We ran RPBE on the (0001) facet of intermetallic Li12Ag6In (space group #148) and found that its DFT-RPBE adsorption energy Ead of molecularly adsorbed H2O is -0.53 eV.

When the (011) surface of La3Mn4Sn4 (space group Immm) is calculated with RPBE, the DFT-RPBE adsorption energy Ead of molecularly adsorbed H2O is -0.61 eV.

When the (1 0 5) facet of ThSi2-type yttrium disilicide is calculated with RPBE, the DFT-RPBE adsorption energy Ead of molecularly adsorbed H2O is -0.56 eV.

We ran RPBE on the (2 1 0) facet of intermetallic ThNi2Zn9 (space group #141) and found that its DFT-RPBE adsorption energy Ead of molecularly adsorbed H2O is -0.65 eV.

When the (0 1 0) facet of AgSn2As3 (silver tin arsenide) (space group #9) is calculated with RPBE, the DFT-RPBE adsorption energy Ead of molecularly adsorbed H2O is -0.33 eV.

When the (1 0 3) facet of CaNi2As2 (calcium nickel arsenide) (space group #139) is calculated with RPBE, the DFT-RPBE adsorption energy Ead of molecularly adsorbed H2O is -0.48 eV.